{"compound": "Hg6Se5Te", "space_group": "P3m1", "system": "lattice fixed to that of Cd6Se5Te", "method": "PBE", "single-crystal elastic constant C44 [GPa]": 10.43, "ν (Hill average)": 0.380, "aggregate compressional wave velocity VP [km s⁻¹]": 2.846, "aggregate shear-wave velocity VS [km s⁻¹]": 1.253, "θD from elastic constants [K]": 134.4}
{"compound": "ScGa2AlO6", "space_group": "R3", "method": "SevenNet-0 (machine-learned potential)", "single-crystal elastic constant C44 [GPa]": 75.13, "ν (Hill average)": 0.316, "aggregate compressional wave velocity VP [km s⁻¹]": 7.805, "aggregate shear-wave velocity VS [km s⁻¹]": 4.050, "θD from elastic constants [K]": 623.3}
{"compound": "InGa3AlP5", "space_group": "R3m", "method": "PET-OMat-S (machine-learned potential)", "single-crystal elastic constant C44 [GPa]": 38.79, "ν (Hill average)": 0.250, "estimated Vickers hardness (empirical correlation) [GPa]": 6.578, "aggregate compressional wave velocity VP [km s⁻¹]": 5.841, "aggregate shear-wave velocity VS [km s⁻¹]": 3.373, "θD from elastic constants [K]": 398.2}
{"compound": "LiCdH2", "space_group": "P4/mmm", "method": "MACE-MPA-0 (machine-learned potential)", "single-crystal elastic constant C44 [GPa]": 10.75, "ν (Hill average)": 0.323, "aggregate compressional wave velocity VP [km s⁻¹]": 3.637, "aggregate shear-wave velocity VS [km s⁻¹]": 1.860, "θD from elastic constants [K]": 269.2}
{"compound": "Ag2GaVTe4", "space_group": "I-4", "method": "PET-OMat-S (machine-learned potential)", "single-crystal elastic constant C44 [GPa]": 13.81}
{"compound": "ZrSiC2", "space_group": "R3m", "method": "PET-OMat-S (machine-learned potential)", "single-crystal elastic constant C44 [GPa]": 23.31, "ν (Hill average)": 0.341, "aggregate compressional wave velocity VP [km s⁻¹]": 7.172, "aggregate shear-wave velocity VS [km s⁻¹]": 3.526, "θD from elastic constants [K]": 494.4}
{"compound": "Fe3PtPd", "space_group": "P4mm", "method": "MACE-MPA-0 (machine-learned potential)", "single-crystal elastic constant C44 [GPa]": 100.7}
{"compound": "Ti3Ru5RhAl3", "space_group": "P4mm", "method": "PET-OMat-S (machine-learned potential)", "single-crystal elastic constant C44 [GPa]": 89.23}
{"compound": "PdAl2Si2", "space_group": "P-3m1", "method": "PET-OMat-S (machine-learned potential)", "single-crystal elastic constant C44 [GPa]": 43.49, "ν (Hill average)": 0.348, "aggregate compressional wave velocity VP [km s⁻¹]": 5.563, "aggregate shear-wave velocity VS [km s⁻¹]": 2.683, "θD from elastic constants [K]": 346.7}
{"compound": "ordered Ge0.5Sn2.5N4", "space_group": "I-4", "method": "PET-OMat-S (machine-learned potential)", "single-crystal elastic constant C44 [GPa]": 75.56, "ν (Hill average)": 0.286, "estimated Vickers hardness (empirical correlation) [GPa]": 6.795}
{"compound": "LaLuAl2O6", "space_group": "P-3m1", "method": "MACE-MPA-0+D3(BJ) (machine-learned potential)", "single-crystal elastic constant C44 [GPa]": 123.8, "ν (Hill average)": 0.322, "aggregate compressional wave velocity VP [km s⁻¹]": 6.205, "aggregate shear-wave velocity VS [km s⁻¹]": 3.179, "θD from elastic constants [K]": 460.2}
{"compound": "zirconium nitride", "space_group": "Fm-3m", "system": "lattice fixed to that of TiN", "method": "PBE", "single-crystal elastic constant C44 [GPa]": 136.3, "ν (Hill average)": 0.320, "aggregate compressional wave velocity VP [km s⁻¹]": 10.25, "aggregate shear-wave velocity VS [km s⁻¹]": 5.278, "θD from elastic constants [K]": 828.3, "experimental value": "unstrained ZrN (B1, Fm-3m): Debye temperature = 515 K (calorimetric, computed per mole of metal atoms only, low-temperature specific heat)"}